Calculated properties

Within PBE+rVV10L, MoSe2Te2W (space group P3m1) is found to have an E_f of -0.36 eV atom⁻¹.

SSe2Te2Zn5 (space group R3m) was studied in DFT (PBE), where its direction-averaged hole mass m_h (harmonic mean) equals 0.199 m_e.

ordered Sn0.5Si0.5C (space group R3m) (+1.6% biaxial strain in the (0001) plane) was studied in DFT (PBEsol), where its out-of-plane strain ε_⊥ for the (0001) orientation equals -0.508 %.

STeW (space group Pm) (-1% uniaxial strain along [010]) was studied in r2SCAN meta-GGA, where its calculated E_g equals 0.00 eV.

Within r2SCAN meta-GGA, BaSr2Mn3O9 (space group P63/mmc) is found to have a max. atomic spin moment m_s of 2.760 μB.

N2VZr (space group P-6m2) was studied in SevenNet-0 (machine-learned potential) (remark: without LO-TO splitting), where its highest phonon wavenumber at q = 0 (without LO–TO splitting) equals 579 cm-1.

CdMgMn2O4 (space group Pm) was studied in MACE-MPA-0 (machine-learned potential), where its VRH shear modulus G equals 25.02 GPa, its modulus of elasticity (Hill average) equals 68.97 GPa, its Hill-averaged Poisson ratio equals 0.378, its longitudinal wave velocity of the polycrystalline aggregate equals 5.327 km/s, its isotropic aggregate V_S equals 2.358 km/s and its elastic Debye temperature θ_D equals 326.2 K.

Ge7Si5 (space group Cm) was studied in Tersoff (force field), where its V/N equals 21.5 Å^3/atom.

In experiments on WS2 (R3m), the optical gap is 2.07 eV (3R). Within GW (G0W0 from PBE), 3R-tungsten disulfide (space group R3m) is found to have a calculated E_g of 1.44 eV.

Mg2O3Zn (space group I4/mmm) (+1.6% uniaxial strain along [100]) was studied in DFT (PBEsol), where its lowest zone-center optical phonon frequency (negative if imaginary) equals 153.7 cm-1.

Co3RuSi8 (space group Cmmm) (at 10 GPa) was studied in DFT (PBEsol), where its D(E) averaged from about 0.4 eV below to about 0.4 eV above E_F equals 0.384 states/eV per atom.

Al4Ga3As7 (space group R3m) was studied in MACE-MPA-0 (machine-learned potential), where its E_f equals -0.43 eV atom⁻¹.

MoTi3NbN5 (space group I4mm) was studied in DFT (PBEsol), where its D(E) averaged from about 0.2 eV below to about 0.2 eV above E_F equals 0.466 states/eV per atom.

AuCoSn2 (space group P3m1) was studied in DFT (PBEsol), where its D(E) averaged from about 0.4 eV below to about 0.4 eV above E_F equals 0.666 states/eV per atom.

Within DFT (PBE), Ga3Ni5 (space group Cmmm) (+3% uniaxial strain along [100]) is found to have a d_max from Ga to its first coordination shell of 2.800 angstrom and a mean transverse normal strain of -1.165 %.

Within DFT (PBE), In3Pb2Se2 (space group R-3m) is found to have an E_f of -0.02 eV atom⁻¹.

IrRu (space group R-3m) (+1.2% shear strain between [0001] and [1-100]) was studied in r2SCAN meta-GGA, where its D(E) averaged from about 0.2 eV below to about 0.2 eV above E_F equals 0.881 states/eV per atom, its average Fermi velocity equals 7.129 10⁵ m/s, its energy difference ΔE with respect to the unstrained lattice equals 1.400 meV atom⁻¹ and its shear stress equals 2.660 GPa.

Al2BiO6Sc (space group R3) was studied in DFT (PBE), where its V/N equals 10.7 Å^3/atom.

Within TPSS, PdSi4TaTi2 (space group Pmmm) (at 10 GPa) is found to have a calculated E_g of 0.00 eV.

In experiments on VC (Fm-3m), the formation enthalpy is -100.9 kJ/mol (NaCl type). rock-salt vanadium carbide (space group Fm-3m) was studied in DFT-LDA, where its E_f equals -0.52 eV atom⁻¹.

Within DFT (PBE), GeHfSiV (space group Pmm2) (+2.4% biaxial strain in the (001) plane) is found to have a D(E) averaged from about 0.2 eV below to about 0.2 eV above E_F of 0.528 states/eV per atom, an energy difference ΔE with respect to the unstrained lattice of 11.31 meV atom⁻¹ and an average in-plane stress (tensile positive) of 4.937 GPa.

Within revPBE, a two-dimensional structure of S2Sb2SnTe2 is found to have a calculated smallest valence-to-conduction band gap at the same k-point of 0.372 eV.

Al6As2PSb3 (space group P3m1) (+2.25% biaxial strain in the (0001) plane) was studied in r2SCAN meta-GGA, where its direction-averaged hole mass m_h (harmonic mean) equals 0.280 m_e, its energy difference ΔE with respect to the unstrained lattice equals 11.12 meV atom⁻¹ and its average in-plane stress (tensile positive) equals 2.984 GPa.

ordered HgSe0.5S0.5 (space group P-4m2) was studied in rev-vdW-DF2, where its K_0 equals 49 GPa.

SbVO4 (space group P-6m2) was studied in PBE+D3(BJ), where its calculated E_g equals 0.00 eV.

FeCoPtPd (space group Pmmm) was studied in DFT (PBEsol), where its V/N equals 13.0 Å^3/atom.

A two-dimensional structure of vanadium ditelluride (VTe2) was studied in RPBE, where its vacuum work function equals 4.41 eV.

InBAs2 (space group P-4m2) was studied in DFT (PBEsol), where its second-order elastic constant C33 equals 155.0 GPa, its second-order elastic constant C44 equals 53.79 GPa, its Hill-averaged Poisson ratio equals 0.278, its empirically estimated Vickers hardness equals 6.506 GPa, its longitudinal wave velocity of the polycrystalline aggregate equals 4.958 km/s and its isotropic aggregate V_S equals 2.750 km/s.

Within PET-OMAD-S (machine-learned potential), C5Ta2TiW2 (space group C2/m) is found to have a VRH shear modulus G of 158.2 GPa, a modulus of elasticity (Hill average) of 405.6 GPa, a Hill-averaged Poisson ratio of 0.282, a longitudinal wave velocity of the polycrystalline aggregate of 6.259 km/s, an isotropic aggregate V_S of 3.450 km/s and an elastic Debye temperature θ_D of 523.4 K.

Within DFT (PBE), Al4In2N5P (space group P3m1) (+1% biaxial strain in the (0001) plane) is found to have a D(E) averaged from about 0.4 eV below to about 0.4 eV above E_F of 0.040 states/eV per atom.

Within MEAM (force field), Fe3Mn (space group C2/m) (+1.5% uniaxial strain along [100]) is found to have a V/N of 12.0 Å^3/atom.

Within DFT (PBE), Al2BInN4 (space group Pmm2) is found to have a density ρ of 4.481 g cm⁻³, a mean distance to the closest neighbouring atom of 1.770 angstrom, an a-axis length of 3.266 angstrom, a cell parameter along the b axis of 4.690 angstrom, a c of 5.701 angstrom and an average distance from the B site to its 3 nearest neighbors of 1.772 angstrom.